Calculated properties

With r2SCAN, we obtain for substitutional Co on the Si site at the Lomer dislocation core in Si in Fd3̄m (Burgers vector 1/2⟨110⟩, line along ⟨110⟩, glide plane (001), core structure: 5/7 ring, one defect per 15.4 Å of line) (remark: the crystal between the cell's cores is strongly sheared) a shortest bond length of Co at the dislocation core in the 0 charge state of 2.16 angstrom, a Löwdin charge on Co at the dislocation core in charge state 0 of 0.50 e, a Hirshfeld μ(Co), core site, charge state 0 of 0.89 μ_B, a separation between the most favourable binding site and the centre of the dislocation core in charge state 0 of 5.6 angstrom and an excess Voronoi volume of its most stable site in the clean dislocation core, for charge state 0 of -0.7 %. Calculations on an additional Co atom in BPSG containing three B and two P atoms for every 14 Si atoms (charge +2, mean over cells' lowest sites) with r2SCAN (remark: this method missed its lab check; the glass is a bond-switching model) yield a d_NN of Co of 1.89 angstrom.